Cu$_{3}$SbTe$_{4}$ (space group No. 121), (111) face by r2SCAN+rVV10 => E$_{surf}$ 0.4 J/m²